amorphous InGaZnO4 (cooled at 270 K/ps), O atom (bonded to 3 In and 1 Zn; 3.08 Å from the defect) at an O vacancy holding one H (charge +1; as H on metal; the missing O was bonded to 1 In and 2 Zn; nearest metals Zn at 1.8 Å, In at 2.2 Å, Zn at 2.3 Å, In at 2.8 Å and Ga at 3.1 Å) by r2SCAN meta-GGA (remark: not checked against measurements; a learned potential made the glass; includes a lasting rearrangement of the glass; without the cell's charged background, about 0.2 eV higher per unit of positive charge; with the core hole its sign may differ) → O 1s XPS binding energy shift (initial-state approximation) referenced to the mean of all O sites in the defect-free film 0.57 eV, initial-state O 1s core-level binding energy shift relative to the same atom in the defect-free structure 0.35 eV